PBE gives hexagonal LuOs$_3$B$_2$ in P6/mmm ((10-10) biaxial strain, ε = +1.6%) a density of states within about 0.2 eV of the Fermi level of 0.554 states/eV per atom, an energy relative to the unstrained cell of 8.773 meV/atom and a mean in-plane stress, positive in tension of 6.382 GPa.